Compound; Method; Remark; 0 K thermochemical threshold energy [eV]
the gas-phase dissociative electron attachment e⁻ + IrH(PF3)3 → IrH(PF3)2 + PF3⁻; B2GP-PLYP-D3(BJ)//ωB97X-D3(BJ); not checked against measurements; 2.65